DFT results

At the r2SCAN+rVV10 level, Ba7B4Se13 (C2/c) shows a gap slope with pressure of -63.9 meV/GPa, a theoretical gap slope with log volume of 2.11 eV, a theoretical least direct gap slope with log volume of 1.94 eV and a hydrostatic bulk modulus of 33.1 GPa. At the DFT-r2SCAN level, rhombohedral Ba$_7$TiB$_6$O$_{18}$ (R-3) shows a gap slope with pressure of 24.8 meV/GPa, a theoretical gap slope with log volume of -1.64 eV, a theoretical least direct gap slope with log volume of -1.68 eV and a hydrostatic bulk modulus of 66.2 GPa. According to r2SCAN+rVV10, hexagonal H$_5$O$_7$InP$_2$ (P6$_3$mc) has a gap slope with pressure of 100 meV/GPa, a theoretical gap slope with log volume of -2.80 eV, a theoretical least direct gap slope with log volume of -2.80 eV and a hydrostatic bulk modulus of 27.8 GPa. At the DFT-r2SCAN level, orthorhombic ScAg$_2$AsSe$_4$ (Imma) shows a gap slope with pressure of -24.0 meV/GPa, a theoretical gap slope with log volume of 1.70 eV, a theoretical least direct gap slope with log volume of 0.58 eV and a hydrostatic bulk modulus of 70.7 GPa.